Calculated properties

Q: What does SCAN+rVV10 give for SnSi3 (R-3m) (+3% biaxial strain in the (0001) plane, other dimensions held)?
A: The calculated band gap Eg is 0.27 eV.